* CaRhIrO6 [P-31c]: r²SCAN Ir-site V_zz 8.53 ×10²¹ V/m², quadrupole asymmetry parameter for iridium 0.20, unsigned quadrupole coupling constant (QCC) of Ir 168 MHz, maximum iridium nuclear quadrupole resonance (NQR) frequency 84.8 MHz
* ferroelectric LiTaO3 [R3c], Gd on Li's site, in the growth that favours it most: r2SCAN with HSE06 band edges (remark: further charges may be stable) E_form (E_F at midgap) -1.83 eV
* α-PbO2-type GeO2, Cl dopant on an O site (ClO), growth conditions giving the lowest defect formation energy: r2SCAN with HSE06 band edges (remark: further charges may be stable) defect formation energy at the valence band maximum (q = +1) 0.64 eV
* Rb2TiF6 [P63mc], holes: HSE06 + spin-orbit coupling (remark: The holes are so heavy that they may hop rather than move in bands, which the calculation assumes) Seebeck coefficient S at T = 900 K and doping concentration 1e+18 cm⁻³ 940 μV K⁻¹, Seebeck coefficient S at T = 900 K and doping concentration 1e+19 cm⁻³ 741 μV K⁻¹, Seebeck coefficient S at T = 900 K and doping concentration 1e+20 cm⁻³ 543 μV K⁻¹, Seebeck coefficient S at T = 900 K and doping concentration 1e+21 cm⁻³ 344 μV K⁻¹